Computed values

a-InGaZnO₄ at a low density of 5.53 g/cm³, Zn atom (bonded to 4 O; 3.43 Å from the defect) at an O vacancy (charge 0; the missing O was bonded to 1 In, 1 Ga and 1 Zn; nearest metals Zn at 1.4 Å, Ga at 1.7 Å, In at 1.9 Å, Zn at 2.8 Å and Zn at 3.4 Å) by DFT-r2SCAN (remark: such values missed their lab check; a learned potential made the glass; the sign means little, as η is near 1) → ⁶⁷Zn quadrupole coupling constant (C_Q) 21.2 MHz, EFG tensor asymmetry 0.99